crystal & space group & system & method & remark & defect formation energy [eV] \\
\hline
BaSrRh4Ge4 & C2/m & neutral Rh interstitial, 30-atom cell, from the pure elements & DFT (PBEsol) & doubtful & 1.2 \\
SnTe2 & I41/amd & neutral Te vacancy, 24-atom cell, Sn-rich & DFT-LDA & doubtful: it includes the strain energy of another functional's geometry & 0.0 \\
spinel dizinc stannate & Fd$\bar{3}$m & $\mathrm{V_{Zn}}^{0}$ center, 28-atom supercell, elemental reference states & MACE-MPA-0 (machine-learned potential) & - & 5.0 \\
GeSb$_{2}$Se$_{4}$ & R3m & $\mathrm{Se_{Ge}}^{0}$ center, 28-atom supercell, elemental reference states & rev-vdW-DF2 & - & 1.2 \\
2H-molybdenum(IV) selenide & - & $\mathrm{Se_{Mo}}^{0}$ center, Mo-rich case, periodic cell with 24 atoms & DFT-LDA & doubtful: it includes the strain energy of another functional's geometry & 6.3 \\
ordered In$_{0.25}$Ga$_{0.75}$Te$_{0.5}$S$_{0.5}$ & P3m1 & $\mathrm{H_{i}}^{0}$ center, 32-atom supercell, elemental reference states & DFT-LDA & doubtful: it includes the strain energy of another functional's geometry & 0.8 \\
YCu$_{3}$Te$_{3}$ & R$\bar{3}$ & $\mathrm{V_{Y}}^{0}$ center, 28-atom supercell, elemental reference states & PET-OMat-S (machine-learned potential) & - & 3.2 \\
fluorite-type Al$_{2}$Cu & - & $\mathrm{C_{i}}^{0}$ center, Al-rich case, periodic cell with 24 atoms & AM05 & doubtful: it includes the strain energy of another functional's geometry & 2.9 \\
Pb$_{5}$CdTe$_{6}$ & P$\bar{1}$ & $\mathrm{Te_{Pb}}^{0}$ center (site 2 of 3), 24-atom supercell, elemental reference states & DFT-LDA & - & 1.2 \\
Si & C2/m & neutral Si vacancy (site 4 of 4), 48-atom cell, from the pure elements & EDIP (force field) & - & 2.2 \\
ordered In$_{0.5}$AlGa$_{0.5}$O$_{3}$ & R3 & $\mathrm{V_{Ga}}^{0}$ center, 40-atom supercell, elemental reference states & r2SCAN meta-GGA & - & 9.7 \\
TaNbO$_{5}$ & Pm & $\mathrm{V_{O}}^{0}$ center (next to 2 Ta), 28-atom supercell, elemental reference states & DFT (PBEsol) & - & 5.2 \\